First-principles data

unsupported (211) nanosheet comprising 5 cationic layers of antipolar Pbca-Hf0.5Zr0.5O2, indexing cell: 10.0 × 5.2 × 5.1 Å, cation order: alternating Hf/Zr planes, biaxial strain: -1.5%, adsorbates: none
functional: r²SCAN+rVV10
remark: this method missed its lab check
relaxation of the metal-layer spacing d_1,2 compared with the bulk crystal (first layer on the side with the higher vacuum energy level): 0.4 %
relaxation of the metal-layer spacing d_2,3 compared with the bulk crystal (first layer on the side with the higher vacuum energy level): 0.2 %
relaxation of the metal-layer spacing d_3,4 compared with the bulk crystal (first layer on the side with the higher vacuum energy level): 0.2 %
relaxation of the metal-layer spacing d_4,5 compared with the bulk crystal (first layer on the side with the higher vacuum energy level): 0.5 %

detachment of CO from surface-bound Ir(CO), with both CO and Ir staying adsorbed, on Ir(100)
functional: harmonic transition-state theory on RPBE//rev-vdW-DF2
log10(kf/s⁻¹) at 200 °C: 6.0
log10(kf/s⁻¹) at 300 °C: 7.1
log10(kf/s⁻¹) at 400 °C: 7.9
base-10 logarithm of the per-site reverse rate constant in s⁻¹ at 300 °C and unit coverages: 7.4

diffusion of the pair of substitutional S and a vacancy on Ni sites along the coincidence interface of NiAl(110) with two sheets of graphene, near-coincidence match of 9:20 surface cells, in-plane rotation 30°, misfit accommodated by straining graphene 0.8% and -1.2%
functional: RPBE+D4
remark: the same calculation in r2SCAN missed its lab check; an idealized interface; a path might leave an antisite behind
migration barrier along [1-10]: 2.24 eV
lowest-direction migration energy relative to bulk: -0.69 eV
migration barrier in the easiest direction minus the bulk's, plus the segregation energy: -3.33 eV

non-crystalline In–Ga–Zn oxide with [In]:[Ga]:[Zn] = 1:1:2, metal with a share of the trapped electrons at interstitial H (charge -1; with two electrons trapped on metals)
functional: HSE06 on r²SCAN geometries
remark: such values missed their lab check; a learned potential made the glass; some sites may ionize in a larger cell; some sites aren't minima in HSE06; most sites include a lasting rearrangement of the glass; most sites are probably less stable than at charge +1
mean abs(C_Q) of ⁷¹Ga for 8 sites with Ga as that atom: 22.3 MHz
minimum magnitude of C_Q(⁷¹Ga) over 8 such Ga sites: 8.4 MHz
magnitude of the strongest ⁷¹Ga NMR quadrupolar coupling C_Q among 8 such Ga sites: 32.2 MHz
site-to-site variation (1σ) in the magnitude of the ⁷¹Ga nuclear quadrupole coupling constant C_Q among 8 gallium sites: 6.7 MHz